Computed values

A Zn atom (bonded to 4 O; 2.87 Å from the defect) at interstitial H (charge -1; as H on metal; nearest metals Zn at 1.8 Å, In at 2.0 Å, In at 2.1 Å, Zn at 2.9 Å and Zn at 2.9 Å) in amorphous oxide of In and Zn in the atomic ratio 1:2 was studied in DFT (r2SCAN) (remark: not checked against measurements; a learned potential made the glass; usually not the lowest form at this charge; includes a lasting rearrangement of the glass; without the cell's charged background, about 0.2 eV higher per unit of positive charge; with the core hole its sign may differ), where its Zn 1s binding energy shift without final-state effects, relative to the Zn average in the defect-free film equals -0.17 eV and its defect-induced initial-state shift in the Zn 1s binding energy of the same atom equals 0.05 eV. A Zn atom (bonded to 4 O; to 5 O without the defect; 3.68 Å from the defect) at an O vacancy (charge 0; the missing O was bonded to 4 Zn; nearest metals Zn at 1.6 Å, Zn at 1.6 Å, Zn at 1.7 Å, Zn at 2.1 Å and Ga at 3.5 Å) in non-crystalline In–Ga–Zn oxide with [In]:[Ga]:[Zn] = 5:1:6 was studied in DFT (r2SCAN) (remark: not checked against measurements; a learned potential made the glass; with the core hole its sign may differ), where its Zn 1s binding energy shift without final-state effects, relative to the Zn average in the defect-free film equals 0.34 eV and its defect-induced initial-state shift in the Zn 1s binding energy of the same atom equals 0.31 eV. A Zn atom (bonded to 5 O; to 4 O without the defect; 3.26 Å from the defect) at an O vacancy holding two H (charge +2; as one H on metal and a hydroxyl; the missing O was bonded to 2 Ga and 1 Zn; nearest metals Ga at 1.5 Å, Zn at 2.4 Å, Ga at 2.5 Å, Zn at 3.1 Å and Zn at 3.3 Å) in amorphous Ga-Zn oxide (Ga:Zn = 1:1) was studied in DFT (r2SCAN) (remark: not checked against measurements; a learned potential made the glass; without the cell's charged background, about 0.2 eV higher per unit of positive charge; with the core hole its sign may differ), where its Zn 1s binding energy shift without final-state effects, relative to the Zn average in the defect-free film equals 0.16 eV and its defect-induced initial-state shift in the Zn 1s binding energy of the same atom equals 0.26 eV. A Zn atom (bonded to 4 O; 3.67 Å from the defect) at an O vacancy holding two H (charge +2; as one H on metal and a hydroxyl; the missing O was bonded to 3 In and 1 Zn; nearest metals In at 2.0 Å, Zn at 2.3 Å, In at 2.4 Å, In at 2.8 Å and Zn at 2.8 Å) in non-crystalline In–Ga–Zn oxide with [In]:[Ga]:[Zn] = 2:1:3 was studied in DFT (r2SCAN) (remark: not checked against measurements; a learned potential made the glass; without the cell's charged background, about 0.2 eV higher per unit of positive charge; with the core hole its sign may differ), where its Zn 1s binding energy shift without final-state effects, relative to the Zn average in the defect-free film equals -0.03 eV and its defect-induced initial-state shift in the Zn 1s binding energy of the same atom equals 0.07 eV. A Zn atom (bonded to 5 O; 3.82 Å from the defect) at an O vacancy (charge 0; the missing O was bonded to 3 In and 1 Zn; nearest metals Zn at 1.8 Å, In at 1.8 Å, In at 2.5 Å, In at 2.7 Å and Zn at 3.8 Å) in amorphous oxide of In and Zn in the atomic ratio 2:1 was studied in DFT (r2SCAN) (remark: not checked against measurements; a learned potential made the glass; with the core hole its sign may differ), where its Zn 1s binding energy shift without final-state effects, relative to the Zn average in the defect-free film equals -0.20 eV and its defect-induced initial-state shift in the Zn 1s binding energy of the same atom equals -0.03 eV. Within DFT (r2SCAN), a Zn atom (bonded to 6 O; 3.56 Å from the defect) at an O vacancy (charge +2; the missing O was bonded to 2 In and 2 Zn; nearest metals Zn at 2.2 Å, In at 2.5 Å, Zn at 2.6 Å, In at 2.7 Å and Zn at 3.6 Å) in amorphous In-Ga-Zn oxide (In:Ga:Zn = 3:1:1) (remark: not checked against measurements; a learned potential made the glass; without the cell's charged background, about 0.2 eV higher per unit of positive charge; with the core hole its sign may differ) is found to have a Zn 1s binding energy shift without final-state effects, relative to the Zn average in the defect-free film of -0.10 eV and a defect-induced initial-state shift in the Zn 1s binding energy of the same atom of 0.01 eV. A Zn atom (bonded to 5 O; 2.50 Å from the defect) at an O vacancy holding two H (charge +2; as one H on metal and a hydroxyl; the missing O was bonded to 2 Ga and 2 Zn; nearest metals Zn at 1.5 Å, Ga at 1.9 Å, Zn at 2.2 Å, Ga at 2.3 Å and Ga at 3.3 Å) in amorphous In-Ga-Zn oxide (In:Ga:Zn = 1:3:2) was studied in DFT (r2SCAN) (remark: not checked against measurements; a learned potential made the glass; without the cell's charged background, about 0.2 eV higher per unit of positive charge; with the core hole its sign may differ), where its Zn 1s binding energy shift without final-state effects, relative to the Zn average in the defect-free film equals 0.04 eV and its defect-induced initial-state shift in the Zn 1s binding energy of the same atom equals 0.01 eV. A Zn atom (neighbours O at 1.92, 1.99 and 2.00 Å; H at 1.78 Å; nearest metal In at 2.90 Å; 1.78 Å from the defect) at interstitial H (charge -1; as H on metal; nearest metals Zn at 1.8 Å, In at 1.9 Å, Ga at 2.9 Å, Zn at 2.9 Å and In at 3.1 Å) in non-crystalline In–Ga–Zn oxide with [In]:[Ga]:[Zn] = 1:4:1 was studied in DFT (r2SCAN) (remark: not checked against measurements; a learned potential made the glass; usually not the lowest form at this charge; without the cell's charged background, about 0.2 eV higher per unit of positive charge; with the core hole its sign may differ), where its Zn 1s binding energy shift without final-state effects, relative to the Zn average in the defect-free film equals 0.33 eV and its defect-induced initial-state shift in the Zn 1s binding energy of the same atom equals 0.05 eV.